Computed values

La3Au3Bi4 (space group I-43d), (411) surface by r²SCAN (remark: may be polar) → surface energy 0.88 J/m2
Co1 Ga5 Sc1 (space group P4/mmm, #123), (113) face, no spin by r²SCAN → surface energy 1.28 J/m2
Nb6Si5 (space group Ibam), (011) surface by r²SCAN → surface energy 2.07 J/m2
Li1 Mg1 O4 V1 (space group Cmcm, #63), (010) face by LDA → surface energy 0.82 J/m2
Cd2 Ge1 Se4 (space group I$\bar{4}$2m, #121), (301) face by r²SCAN → surface energy 0.32 J/m2
rutile PbO$_2$, (101) face by r²SCAN → surface energy 0.98 J/m2
As1 Cu1 Ge1 Te1 (space group R3m, #160), (01$\bar{1}$2) face by r²SCAN → surface energy 0.33 J/m2
As1 Cd1 P1 Si1 (space group Cc, #9), (110) face by r²SCAN → surface energy 0.82 J/m2
As1 F1 Mn1 Sr1 (space group P4/nmm, #129), (114) face by r²SCAN → surface energy 0.84 J/m2
β-NaFeO2-type MgSnN$_2$, (100) face by r²SCAN → surface energy 1.78 J/m2
Pt1 Ti2 (space group I4/mmm, #139), (110) face by r²SCAN → surface energy 2.07 J/m2
Sc3As2S (space group Immm), (010) surface by r²SCAN+rVV10 → surface energy 0.88 J/m2
Zn4TeSe3 (space group I-42m), (001) surface by r²SCAN+rVV10 → surface energy 0.67 J/m2
Li2 Mn2 O7 Si2 (space group Ama2, #40), (011) face by r²SCAN+U+rVV10 → surface energy 0.82 J/m2
Ga1 Pd8 Sn2 (space group P4/mmm, #123), (102) face by r²SCAN → surface energy 1.41 J/m2
Ca1 Cu6 Ge2 (space group P4/mmm, #123), (102) face by r²SCAN → surface energy 1.18 J/m2
Ge1 Te2 Y3 (space group Immm, #71), (001) face by r²SCAN+rVV10 → surface energy 0.77 J/m2
Sb3Te2 (space group R-3m), (01-15) surface by r²SCAN+rVV10 → surface energy 0.38 J/m2
Ca2 Na2 O10 Ta3 (space group I4/mmm, #139), (001) face by r²SCAN → surface energy 0.50 J/m2
Y5In2O2 (space group Imma), (121) surface by r²SCAN → surface energy 0.99 J/m2
In2 O7 Si2 (space group P2$_1$/c, #14), (011) face by r²SCAN → surface energy 1.20 J/m2
Ag2 O8 Sr5 (space group I4/mmm, #139), (101) face by r²SCAN → surface energy 0.83 J/m2
F7 Na2 Nb1 (space group C2/c, #15), (10$\bar{1}$) face by r²SCAN → surface energy 0.25 J/m2
Ag2 Cd1 Ga2 S8 Zn3 (space group P1, #1), (001) face by r²SCAN → surface energy 0.44 J/m2